At the DFT-r2SCAN level, the tetragonal La₂O (110) surface [P4/mmm, tetragonal] (slab thickness = 10.2 Å) shows a mean distance to the nearest neighbour of 2.511 Å, a distance between the film's outermost nuclei of 8.038 Å and a shortest distance between two atoms of 2.377 Å.

According to DFT (LDA), trigonal ordered Hf₀.₅Ti₀.₅SeTe [P3m1, trigonal] has a density of states within about 0.4 eV of the Fermi level of 0.442 states/eV per atom.

At the HSE06+D3(BJ) level, an atomically thin sheet of monoclinic SnW₄S₁₀ [Cm, monoclinic] (N = 2 layers) shows a calculated smallest direct gap of 0.254 eV.

According to N12, a neutral vanadium vacancy defect (Va_V) (site 1 of 8) in monoclinic CoIrV₂Si₂ [Pm, monoclinic] (supercell size: 48 atoms, reference: pure elements) (remark: doubtful: it includes the strain energy of another functional's geometry) has a defect formation energy of 4.6 eV.